First-principles data

Q: What does DFT-r2SCAN give for one Cl atom captured by the Nb monovacancy in cubic columbium carbide (Fm-3m, #225) (Cl coordinated by 5 Nb and 9 C, host C displaced from the lattice sites)?
A: The shortest chlorine-niobium distance is 2.51 Å, the shortest chlorine-carbon distance is 2.79 Å, the off-center displacement of Cl from the vacancy at the nearest ideal C site is 0.14 Å and the Cl displacement from the center of the nearest Nb vacancy is 2.1 Å.